[GGA-PBEsol] BaCdBiH [P4/nmm] (remark: without LO-TO splitting): highest Γ-point phonon frequency = 711 cm-1
[PET-OMat-S (machine-learned potential)] Zr8Zn2GaPd [P422] (remark: without LO-TO splitting): highest Γ-point phonon frequency = 246 cm-1
[PET-OMat-S (machine-learned potential)] Cr4Zn2CN [P-3m1] (remark: without LO-TO splitting): highest Γ-point phonon frequency = 673 cm-1
[HSE06+D3] C4Cl3CoO4Pb [R3], cell parameters taken from C4Cl3CoO4Sn (remark: without LO-TO splitting): highest Γ-point phonon frequency = 2236 cm-1
[SevenNet-l3i5 (machine-learned potential)] PtRh3Al [Imm2] (remark: doubtful: it relaxed to a cell whose proportions differ from the given one's by over 8%; without LO-TO splitting): highest Γ-point phonon frequency = 273 cm-1
[PET-OMat-S (machine-learned potential)] Au2Ni3B2 [C2/m] (remark: without LO-TO splitting): highest Γ-point phonon frequency = 520 cm-1
[GGA-PBEsol] FrLiHgTe2 [I-4m2] (remark: without LO-TO splitting): highest Γ-point phonon frequency = 265 cm-1
[r2SCAN meta-GGA] NaHgS [C2/m] (remark: without LO-TO splitting): highest Γ-point phonon frequency = 334 cm-1
[PET-OMat-S (machine-learned potential)] MgPd5AlGa [I4mm] (remark: without LO-TO splitting): highest Γ-point phonon frequency = 287 cm-1
[SevenNet-0 (machine-learned potential)] La2Pd4Sn3Si [P-4m2] (remark: without LO-TO splitting): highest Γ-point phonon frequency = 201 cm-1
[r2SCAN meta-GGA] MgCdY6In4 [P4/mmm] (remark: without LO-TO splitting): highest Γ-point phonon frequency = 235 cm-1
[SevenNet-l3i5 (machine-learned potential)] YTiTaO6 [P-31c] (remark: without LO-TO splitting): highest Γ-point phonon frequency = 726 cm-1
[GFN1-xTB (tight binding)] Ag7Cu [Fm-3m] (remark: without LO-TO splitting): highest Γ-point phonon frequency = 177 cm-1
[GGA-PBEsol] Pt8Ni [I4/mmm] (remark: without LO-TO splitting): highest Γ-point phonon frequency = 189 cm-1
[r2SCAN meta-GGA] HfPd2In [P4/mmm], +1.6% (001) biaxial strain, out-of-plane dimension fixed (remark: without LO-TO splitting): highest Γ-point phonon frequency = 158 cm-1
[PET-OMat-S (machine-learned potential)] Fe4Al [I4/m] (remark: without LO-TO splitting): highest Γ-point phonon frequency = 341 cm-1